Calculated properties

Calculations on MgLaGa intermetallic (P31m) with DFT (r2SCAN) yield a DOS near EF (about ±0.4 eV) of 0.418 states/eV per atom.